Simulation summary

formula; space group; case; functional; result; expt.
rock-salt RbCl; Fm-3m; at 1.5 GPa; PBE0; computed band gap 7.25 eV; RbCl (rock salt, Fm-3m) at ambient pressure: band gap 8.5 eV (mostly low-temperature values)
Cu3VSeS3; R3m; under biaxial strain of +2.25% in the (0001) plane; GGA-PBEsol; volume 19.8 Å³ per atom; -